Ta_4/β-Si$_3$N$_4$(10$\bar{1}$0) with surface NH$_2$ and NH densities of 4.5 and 4.5 nm⁻², respectively, no reaction with the surface / rev-vdW-DF2 (remark: the same calculation in r2SCAN+rVV10 missed its lab check; may include a change of the surface itself; rests on an intact structure that is metastable against reacting with the surface; the flat form isn't level) / E$_{upright}$/heaped − E$_{flat}$ -1.35 eV
amorphous In-Zn oxide (In:Zn = 1:2), O atom (neighbours Zn at 2.00 Å (which has 3 O), Zn at 2.02 Å (4 O), In at 2.11 Å (4 O), In at 2.31 Å (6 O); 2.66 Å from the defect) at an O vacancy (charge 0; the missing O was bonded to 2 In and 2 Zn; nearest metals In at 1.8 Å, Zn at 1.8 Å, Zn at 2.5 Å, In at 2.7 Å and Zn at 3.1 Å), 1 eV broadening, energy scale calibrated to ZnO's measured peak / r²SCAN with a full core hole (remark: not checked against measurements; a learned potential made the glass) / O K-edge absorption intensity at the top of peak 1 of 2 (as a cross section) 1.05 Mb / σ$_{peak}$ (O K-edge, 2nd of 2 peaks) 0.43 Mb
monolayer of SnS-type SiGeSe$_2$ whose upper sublayer holds Si and Se and whose lower sublayer holds Ge and Se, optimized from a polar starting geometry / r²SCAN+rVV10 (remark: not checked against measurements; another form is lower than the polar one) / lattice constant along the armchair (AC) axis 4.766 Å / in-plane lattice constant along zigzag 3.638 Å / distance between the top and bottom atomic planes 2.58 Å / armchair-axis polar displacement δ of the metal atoms 0.682 Å / electrostatic potential step ΔV (upper minus lower vacuum) -0.505 V
monoclinic HfO2(001) between Ti3AlC(001) electrodes, Al atom (bonded to 1 O at 1.87 Å and 7 Ti at 2.74 to 3.10 Å; 3.2 Å from the defect's centre; in the electrode's outer plane) at La on Ti's site (0.5 Å outside the electrode's outer plane) in a stack / PBEsol ΔSCF on r²SCAN geometries (remark: atoms' shifts narrowly missed their lab check; one small model of the interface; atoms move off their sites; the stack's own moments are left out; the frozen core made Al's shifts 12% off in test molecules) / shift in the aluminum 2p binding energy from its average in the interior of the electrode in the structure without the defect 0.34 eV / Al 2p ΔBE (initial-state part, ref. mean BE inside the electrode without the defect) 0.33 eV / final-state contribution to the Al 2p core-level shift relative to the mean line inside the electrode without the defect 0.01 eV